First-principles data

## LuScO3 (space group P63/mmc)
PBEsol results
bulk modulus K: 168 GPa

## chalcopyrite zinc tin diarsenide, Pt_Sn, 1 in every 8 substituted
r2SCAN results
unit-cell parameter a: 5.872 Å
unit cell dimension c: 11.51 Å
avg. dopant–NN distance (4 neighbors): 2.421 Å
ΔV_atom/V_atom: -1.896 %

## (010) YAsSe surface (space group Pnma), thickness t = 7.7 Å
HSE06 results
remark: doubtful: it includes the strain energy of another functional's geometry
surface energy: 0.86 J/m2

## (001) NiYGe2 surface (space group Cmcm), thickness t = 6.2 Å
LDA results
work function Φ: 4.31 eV